{"compound": "Ag2SrSnCl6", "space_group": "R3", "method": "PBE0", "compression modulus [GPa]": 24}
{"compound": "ordered ZnSe0.375Te0.625", "space_group": "P3m1", "method": "MGGAC", "calculated bandgap [eV]": 1.75}